Calculated properties

| Compound | Space group | Functional | Result |
|---|---|---|---|
| Sc6PdGe2 | #189 | r2SCAN | electric field gradient (EFG) Vzz at palladium nuclei 12.5 ×10²¹ V/m²; EFG asymmetry parameter η at the Pd site 0.00; abs(CQ) for Pd 199 MHz; frequency of the uppermost Pd NQR line 59.6 MHz; electric field gradient (EFG) Vzz at germanium nuclei 3.53 ×10²¹ V/m²; EFG asymmetry parameter η at the Ge site 0.00 |
| La2YFeSn | P4/mmm | r2SCAN | electric field gradient (EFG) Vzz at lanthanum nuclei 32.6 ×10²¹ V/m²; EFG asymmetry parameter η at the La site 0.34; abs(CQ) for La 163 MHz; frequency of the uppermost La NQR line 34.4 MHz; electric field gradient (EFG) Vzz at yttrium nuclei -8.54 ×10²¹ V/m²; EFG asymmetry parameter η at the Y site 0.00 |
| VRh6Ir2 | C2/m | r2SCAN | electric field gradient (EFG) Vzz at vanadium nuclei 1.59 ×10²¹ V/m²; EFG asymmetry parameter η at the V site 0.30; abs(CQ) for V 1.99 MHz; frequency of the uppermost V NQR line 0.423 MHz |
| PtCd2Ga | #194 | r2SCAN | electric field gradient (EFG) Vzz at cadmium nuclei -3.84 ×10²¹ V/m²; EFG asymmetry parameter η at the Cd site 0.00; electric field gradient (EFG) Vzz at gallium nuclei 14.5 ×10²¹ V/m²; EFG asymmetry parameter η at the Ga site 0.00; abs(CQ) for Ga 59.9 MHz; frequency of the uppermost Ga NQR line 30.0 MHz |